compound & space group & case & experiment & method & remark & result \\
\hline
In$_{2}$Ga$_{4}$Te$_{3}$S$_{3}$ & Cm & atomically thin sheet, 1 monolayer & - & r²SCAN+D3(BJ)-ATM & doubtful & ionization potential 5.78 eV \\
PtTeSe$_{4}$ & C2/m & atomically thin sheet, 1 monolayer & - & DFT-LDA & doubtful: it includes the strain energy of another functional's geometry & enthalpy of formation -0.03 eV per atom \\
orthorhombic CaZrO3 & Pnma & - & formation enthalpy = -1766.9 kJ/mol (298 K) & DFT (PBEsol) & - & enthalpy of formation -3.38 eV per atom \\
Pd$_{2}$Co$_{2}$Ni$_{2}$Si$_{2}$Ge & Pm & - & - & SevenNet-0 (machine-learned potential) & - & V/N 12.5 Å^3/atom \\
barium lanthanum iron oxide (Ba$_{2}$LaFeO$_{6}$) & Fm$\bar{3}$m & scandium atom occupying a lanthanum lattice site, 1 in every 4 substituted & - & DFT (PBEsol) & - & total spin magnetic moment of the cell 12 μ_B; max. atomic spin moment m$_{s}$ 2.371 μ_B \\
zirconium oxide (ZrO$_{2}$) & P4$_{2}$/nmc & rhodium atom occupying a zirconium lattice site, 1 in every 16 substituted & - & AK13 & - & total spin magnetic moment of the cell 0.999 μ_B; max. atomic spin moment m$_{s}$ 0.707 μ_B \\
Nb-Co compound NbCo$_{2}$ & Fd$\bar{3}$m & ruthenium atom occupying a niobium lattice site, 1 in every 8 substituted & - & DFT (PBEsol) & doubtful & total spin magnetic moment of the cell 3.364 μ_B \\
AgCu6 & R-3 & neutral Cu-on-Ag antisite, 28-atom cell, Cu-rich & - & r2SCAN meta-GGA & - & formation enthalpy 0.13 eV \\